Computed values

According to HSE12s+SOC, Pt₃Y₂Ca (P4/mmm, no. 123) has an average DOS within approximately ±0.2 eV of the Fermi level of 0.440 states/eV per atom.
According to SCAN, Co₄NbSc (F-43m, no. 216) (+1% biaxial strain in the (110) plane) has an average DOS within approximately ±0.2 eV of the Fermi level of 1.258 states/eV per atom.
At the LDA level, RuSrBa₂O₆ (I4/m, no. 87) (-1.5% biaxial strain in the (001) plane) (remark: not the ground state) shows an average DOS within approximately ±0.2 eV of the Fermi level of 0.568 states/eV per atom, an electron spin polarization in an energy window around E_F of 72.17 % and a max. atomic spin moment m_s of 1.122 μB.
According to PBEsol+SOC, GaLu₂ (I4/mmm, no. 139) has an average DOS within approximately ±0.2 eV of the Fermi level of 0.723 states/eV per atom and a Fermi-surface average of v_F of 3.340 10⁵ m/s.
According to SG4, Sn₄Cu₃ (C2/m, no. 12) (+3.38% shear strain between [100] and [010]) has an average DOS within approximately ±0.2 eV of the Fermi level of 0.351 states/eV per atom, an E_strain of 2.510 meV per atom and a shearing stress of 1.152 GPa.
At the LDA level, Pd₄Mo (R-3m, no. 166) (-1.5% biaxial strain in the (0001) plane) shows an average DOS within approximately ±0.2 eV of the Fermi level of 1.315 states/eV per atom.
At the HSE12s+SOC level, HfCoZn (Cmcm) (+1.5% uniaxial strain along [100]) shows an average DOS within approximately ±0.2 eV of the Fermi level of 0.468 states/eV per atom.
At the AM05 level, Al₄Ni₂IrPt (Pmm2, no. 25) (remark: doubtful: the k-mesh, or the interpolation on it, may be too coarse) shows an average DOS within approximately ±0.2 eV of the Fermi level of 0.339 states/eV per atom.
At the LDA level, NiSi2 (Fm-3m) (+2.25% biaxial strain in the (110) plane, other dimensions held) shows an average DOS within approximately ±0.2 eV of the Fermi level of 0.309 states/eV per atom, a Fermi-surface average of v_F of 6.818 10⁵ m/s, an E_strain of 14.12 meV per atom and a mean in-plane stress σ_∥ (positive = tensile) of 7.398 GPa.
According to PBEsol, Al₅Ti (C2/m, no. 12) has an average DOS within approximately ±0.2 eV of the Fermi level of 0.698 states/eV per atom.
At the optB88-vdW level, Al2ZrN2 (R-3m) shows an average DOS within approximately ±0.2 eV of the Fermi level of 0.243 states/eV per atom.
At the r²SCAN level, IrTiSi (P-62m, no. 189) shows an average DOS within approximately ±0.2 eV of the Fermi level of 0.572 states/eV per atom.
According to HSE06, Ca2O2Cl3 (C2/m) has an average DOS within approximately ±0.2 eV of the Fermi level of 0.299 states/eV per atom, a G_VRH of 10.66 GPa, a Hill-averaged Young's modulus of 26.99 GPa, a Poisson's ratio ν_H in the Hill approximation of 0.266, a speed of sound (longitudinal, polycrystalline) of 3.868 km s⁻¹ and a transverse sound velocity v_t of the polycrystalline aggregate of 2.183 km s⁻¹.
According to LDA, Pb2IrRhN2 (Pmmm) has an average DOS within approximately ±0.2 eV of the Fermi level of 0.350 states/eV per atom.
According to PBEsol+SOC, Fe₂LaSbAs (Cmcm, no. 63) has an average DOS within approximately ±0.2 eV of the Fermi level of 0.945 states/eV per atom, a max. atomic spin moment m_s of 1.817 μB and a maximum absolute site-resolved orbital moment m_orb of 0.071 μB.
At the PBEsol level, Pd₃NbTa (Cmcm, no. 63) (on the lattice of TaNbAu3) shows an average DOS within approximately ±0.2 eV of the Fermi level of 0.720 states/eV per atom.